Formula; Space group; Method; Result
NaZnP; Pnma; DFT-HSE06; calculated least direct gap 2.04 eV
trigonal NaSnS; P-3m1; r²SCAN+rVV10; net moment 0.0 μB per atom
rhombohedral Li2RuSi3; R3m; DFT-r2SCAN; energy of formation -0.3 eV per atom
HfNiSb; Pnma; DFT-r2SCAN; energy of formation -0.5 eV per atom